{"formula": "triclinic C4H10N4O2", "sg": "P-1, #2", "case": "at a pressure of 1 GPa", "xc": "HSE06+BSE", "refractive index at λ = 589 nm from the Bethe–Salpeter equation": 1.722}
{"formula": "orthorhombic Al5Ga3N8", "sg": "C222, #21", "case": "[100] axis strained uniaxially by -0.75%", "xc": "HSE06+BSE", "refractive index at λ = 589 nm from the Bethe–Salpeter equation": 2.375}